* Nb2TiMo (C2/m): LDA (VWN) average DOS within approximately ±0.2 eV of the Fermi level 1.294 states/eV per atom, average Fermi velocity 4.366 10⁵ m/s
* NiAs-type niobium monosulfide (P6<sub>3</sub>/mmc, no. 194), under biaxial strain of +1.5% in the (10-10) plane: hybrid DFT (HSE06) average DOS within approximately ±0.2 eV of the Fermi level 0.562 states/eV per atom, average Fermi velocity 6.532 10⁵ m/s, E<sub>strain</sub> 7.177 meV per atom, average in-plane stress (tensile positive) 5.120 GPa
* BaCuPF (P4/nmm, no. 129): DFT (LDA) average DOS within approximately ±0.2 eV of the Fermi level 0.342 states/eV per atom
* RuAgGaAl (F-43m, no. 216): optB88-vdW average DOS within approximately ±0.2 eV of the Fermi level 0.515 states/eV per atom, average Fermi velocity 6.066 10⁵ m/s
* Rh2CuSn (P4/mmm): HISS+SOC average DOS within approximately ±0.2 eV of the Fermi level 0.291 states/eV per atom, average Fermi velocity 5.351 10⁵ m/s
* TaGa (Cmmm, no. 65): OFR2 (remark: doubtful) average DOS within approximately ±0.2 eV of the Fermi level 0.362 states/eV per atom
* AuCd-type NbPt, shear strain of +5.4% between the [010] and [001] directions: DFT (PBEsol) average DOS within approximately ±0.2 eV of the Fermi level 0.858 states/eV per atom, average Fermi velocity 4.005 10⁵ m/s, E<sub>strain</sub> 11.60 meV per atom, shear stress component 4.181 GPa
* Si<sub>5</sub>C (I-4m2, no. 119), at 5 gigapascals: PBEsol+D3(BJ) average DOS within approximately ±0.2 eV of the Fermi level 0.064 states/eV per atom
* NbIr<sub>2</sub> (Cmcm, no. 63): DFT (r2SCAN) average DOS within approximately ±0.2 eV of the Fermi level 0.697 states/eV per atom, direction-averaged Drude plasma frequency 4.233 eV, ⟨ρλ⟩ (orientational average) 11.81 10⁻¹⁶ Ω m²
* Ti<sub>2</sub>PdAl<sub>3</sub> (R-3m, no. 166): PBEsol+SOC average DOS within approximately ±0.2 eV of the Fermi level 0.894 states/eV per atom, highest spin magnetic moment among all atomic sites 0.555 Bohr magnetons, largest absolute orbital contribution to an atom's magnetic moment 0.004 Bohr magnetons
* CuAgCa2As2 (P-6m2), with the lattice vectors of Sr2AgCuAs2: DFT (LDA) average DOS within approximately ±0.2 eV of the Fermi level 0.141 states/eV per atom
* IrPdCuGa (F-43m, no. 216), under biaxial strain of -2% in the (001) plane: SOGGA average DOS within approximately ±0.2 eV of the Fermi level 0.348 states/eV per atom, average Fermi velocity 5.815 10⁵ m/s, E<sub>strain</sub> 5.308 meV per atom, average in-plane stress (tensile positive) -3.090 GPa
* LaNi<sub>2</sub>Mg (R-3m, no. 166), keeping the LaNi<sub>2</sub>In lattice: hybrid DFT (HSE06) average DOS within approximately ±0.2 eV of the Fermi level 0.472 states/eV per atom, average Fermi velocity 4.895 10⁵ m/s
* MoCr7 (I4/mmm), -1% biaxial strain in the (001) plane: hybrid DFT (HSE06) average DOS within approximately ±0.2 eV of the Fermi level 0.361 states/eV per atom, E<sub>strain</sub> 4.979 meV per atom, average in-plane stress (tensile positive) -6.761 GPa
* Al2Sn2Se3S (Fmm2), -1.5% uniaxial strain along [010]: OFR2 average DOS within approximately ±0.2 eV of the Fermi level 0.255 states/eV per atom, E<sub>strain</sub> 0.789 meV per atom, uniaxial stress (tension positive) -0.402 GPa
* TaMo<sub>4</sub> (I4/m, no. 87): DFT (PBEsol) average DOS within approximately ±0.2 eV of the Fermi level 0.485 states/eV per atom
* Rh<sub>3</sub>CuAl<sub>2</sub> (P4/mmm, no. 123): optB86b-vdW average DOS within approximately ±0.2 eV of the Fermi level 0.506 states/eV per atom
* NbAu2 (P6/mmm), at 4 GPa: WC average DOS within approximately ±0.2 eV of the Fermi level 0.315 states/eV per atom, average Fermi velocity 6.165 10⁵ m/s
* MgCd<sub>2</sub>CuO<sub>4</sub> (R3m, no. 160): DFT (r2SCAN) average DOS within approximately ±0.2 eV of the Fermi level 0.293 states/eV per atom, spin polarization around the Fermi energy -95.09 %, highest spin magnetic moment among all atomic sites 0.620 Bohr magnetons
* TiCuAl (P4/nmm, no. 129): HISS average DOS within approximately ±0.2 eV of the Fermi level 0.489 states/eV per atom
* Rh2Ga2Ge (P-3m1): DFT (LDA) average DOS within approximately ±0.2 eV of the Fermi level 0.514 states/eV per atom
* Ti<sub>2</sub>ZnGe (I4/mmm, no. 139): DFT (PBEsol) average DOS within approximately ±0.2 eV of the Fermi level 0.696 states/eV per atom, average Fermi velocity 3.433 10⁵ m/s, arithmetic mean of the Voigt and Reuss shear moduli 70.87 GPa, modulus of elasticity (Hill average) 180.5 GPa, C<sub>11</sub> 189.8 GPa, C<sub>12</sub> 101.0 GPa
* L10 VRh: hybrid DFT (HSE06) average DOS within approximately ±0.2 eV of the Fermi level 0.810 states/eV per atom, average Fermi velocity 5.806 10⁵ m/s
* TiTaGaC (P-3m1, no. 164): HISS average DOS within approximately ±0.2 eV of the Fermi level 0.219 states/eV per atom
* Ru<sub>2</sub>CoAl<sub>4</sub> (R-3m, no. 166), +2% axial strain in the [11-20] direction: DFT (r2SCAN) average DOS within approximately ±0.2 eV of the Fermi level 0.494 states/eV per atom, E<sub>strain</sub> 3.713 meV per atom, uniaxial stress (tension positive) 4.258 GPa
* silver, +1% axial strain in the [110] direction: WC average DOS within approximately ±0.2 eV of the Fermi level 0.259 states/eV per atom, average Fermi velocity 14.49 10⁵ m/s, direction-averaged Drude plasma frequency 9.289 eV, ⟨ρλ⟩ (orientational average) 8.396 10⁻¹⁶ Ω m², E<sub>strain</sub> 0.219 meV per atom, uniaxial stress (tension positive) 0.709 GPa; vs lab value: unstrained Ag (Fm-3m): plasma energy 9.01 eV
* AlSn<sub>3</sub>Cu<sub>2</sub> (Fmm2, no. 42): PBEsol+D3 average DOS within approximately ±0.2 eV of the Fermi level 0.375 states/eV per atom
* ScIrCoIn (F-43m, no. 216): rSCAN average DOS within approximately ±0.2 eV of the Fermi level 0.359 states/eV per atom, average Fermi velocity 2.884 10⁵ m/s
* BaCaCu<sub>2</sub>Ga<sub>2</sub> (P-3m1, no. 164): hybrid DFT (HSE06) average DOS within approximately ±0.2 eV of the Fermi level 0.670 states/eV per atom
* DyAu3Ga2 (P6/mmm): DFT (PBEsol) (remark: doubtful: the run may have ended in a false, metastable or unconverged electronic or spin state) average DOS within approximately ±0.2 eV of the Fermi level 2.474 states/eV per atom, spin polarization around the Fermi energy -82.40 %
* Ti<sub>4</sub>WRu<sub>3</sub> (P4/mmm, no. 123): AM05 average DOS within approximately ±0.2 eV of the Fermi level 0.539 states/eV per atom
* Zr2N2Te (P63/mmc), -2% biaxial strain in the (0001) plane: hybrid DFT (HSE06) average DOS within approximately ±0.2 eV of the Fermi level 0.075 states/eV per atom, E<sub>strain</sub> 12.86 meV per atom, average in-plane stress (tensile positive) -6.547 GPa